Calculated properties

| Formula | Space group | Theory | Volume [Å³ per atom] |
|---|---|---|---|
| LuSiS | P4/nmm | r2SCAN+SOC | 18.8 |